DFT results

cyclo[CH(SiH2)CHCHCHCH] adsorbed on Mo/Si-terminated tetragonal MoSi2(110)
functional: rev-vdW-DF2
Si-C bond length within the adsorbate: 1.93 Å
longest C-C bond length within the adsorbate: 1.55 Å